At the r2SCAN level, Mn₂ZnGaGe₂ (P4mm, tetragonal) shows a net magnetic moment of 1.09 μB per atom.
At the r2SCAN+rVV10 level, NiMn2Te4 (P21/c) shows a net magnetic moment of 0.00 μB per atom.
At the r2SCAN level, Ba3Zn3N4 (P-62m) shows a net magnetic moment of 0.00 μB per atom.
According to r2SCAN, HfMo₂Mn (P3m1, trigonal) has a net magnetic moment of 0.30 μB per atom.
At the r2SCAN+U level, FeInWO₆ (P312, trigonal) shows a net magnetic moment of 0.00 μB per atom.
According to rev-vdW-DF2, BeBrCl (Cmc2₁, orthorhombic) has a net magnetic moment of 0.00 μB per atom.
According to r2SCAN, ScZrTa₃Os₅ (R3m, rhombohedral) has a net magnetic moment of 0.00 μB per atom.
At the r2SCAN+rVV10 level, Pt₂SnVSe₆ (P1̄, triclinic) (remark: the magnetic order is undecided) shows a net magnetic moment of 0.20 μB per atom.
At the r2SCAN level, Mn3CH (C2) shows a net magnetic moment of 0.00 μB per atom.
According to r2SCAN, V₂FeIr (P4/mmm, tetragonal) has a net magnetic moment of 0.13 μB per atom.
At the r2SCAN+rVV10 level, delafossite LaCuO2 (R-3m) shows a net magnetic moment of 0.00 μB per atom.
At the r2SCAN level, LuVO₃ perovskite shows a net magnetic moment of 0.40 μB per atom.